| Crystal | Theory | Remark | Surface exchange rate per path for the adatom at 25 °C [s⁻¹] | Surface exchange rate per path for the adatom at 100 °C [s⁻¹] | Surface exchange rate per path for the adatom at 250 °C [s⁻¹] | Surface exchange rate per path for the adatom at 400 °C [s⁻¹] |
|---|---|---|---|---|---|---|
| single Ru adatom on the Cu_0.75Ag_0.25 top layer of Cu(111) | transition-state theory on r²SCAN+rVV10 | not checked against measurements; the added element's arrangement is assumed; the prefactor is assumed, and may be tenfold off | 3.6e-06 | 0.014 | 180 | 33000 |
| single Cu adatom on the Mo_0.75Si_0.25 top layer of Mo(110) | transition-state theory on RPBE with r²SCAN+rVV10's prefactor | not checked against measurements; the added element's arrangement is assumed; the prefactor is assumed, and may be tenfold off | 0.13 | 61 | 70000 | 3.4e+06 |